1. MnRhIr (space group P4mm), double counting: fixed, kelvin: 600: PBEsol+DMFT at 600 K with a fixed double counting, paramagnetic paramagnet's gap by DMFT 0.0 eV, paramagnet's largest lasting local moment along one axis by DMFT 3.2 μB, largest instantaneous local moment along one axis by DMFT 3.48 μB
2. MgCo₂Sn (space group Fm-3m), double counting: fixed, kelvin: 600: PBEsol+DMFT at 600 K with a fixed double counting, paramagnetic paramagnet's gap by DMFT 0.0 eV, mass enhancement by DMFT 1.7, electronic heat capacity coefficient γ by DMFT, per formula unit 10.9 mJ/(mol K²), paramagnet's largest lasting local moment along one axis by DMFT 0.3 μB, largest instantaneous local moment along one axis by DMFT 1.37 μB
3. VO (vanadium monoxide) (space group P6₃/mmc), double counting: following, kelvin: 600: PBEsol+DMFT at 600 K, paramagnetic paramagnet's gap by DMFT 1.3 eV, paramagnet's largest lasting local moment along one axis by DMFT 2.8 μB, largest instantaneous local moment along one axis by DMFT 2.88 μB
4. La₃Ni₂O₆ (La326) (space group I4/mmm), double counting: fixed, kelvin: 600: PBEsol+DMFT at 600 K with a fixed double counting, paramagnetic paramagnet's gap by DMFT 0.0 eV, mass enhancement by DMFT 3.1, electronic heat capacity coefficient γ by DMFT, per formula unit 64.3 mJ/(mol K²), paramagnet's largest lasting local moment along one axis by DMFT 0.9 μB, largest instantaneous local moment along one axis by DMFT 1.29 μB
5. KMnBi (space group P4/nmm), double counting: following, kelvin: 600: PBEsol+DMFT at 600 K, paramagnetic paramagnet's gap by DMFT 0.0 eV, paramagnet's largest lasting local moment along one axis by DMFT 4.8 μB, largest instantaneous local moment along one axis by DMFT 4.78 μB
6. La2MgVO6 (space group P21/c), double counting: following, kelvin: 1200: PBEsol+DMFT at 1200 K, paramagnetic paramagnet's gap by DMFT 0.7 eV, paramagnet's largest lasting local moment along one axis by DMFT 1.0 μB, largest instantaneous local moment along one axis by DMFT 1.52 μB
7. NaFeMoO5 (space group C2/c), double counting: following, kelvin: 600: PBEsol+DMFT at 600 K, paramagnetic paramagnet's gap by DMFT 1.1 eV, paramagnet's largest lasting local moment along one axis by DMFT 4.6 μB, largest instantaneous local moment along one axis by DMFT 4.64 μB
8. Y₆Co₆Ni₁₆Zn (space group Fm-3m), double counting: fixed, kelvin: 600: PBEsol+DMFT at 600 K with a fixed double counting, paramagnetic paramagnet's gap by DMFT 0.0 eV, mass enhancement by DMFT 2.0, electronic heat capacity coefficient γ by DMFT, per formula unit 173.1 mJ/(mol K²), paramagnet's largest lasting local moment along one axis by DMFT 0.9 μB, largest instantaneous local moment along one axis by DMFT 1.60 μB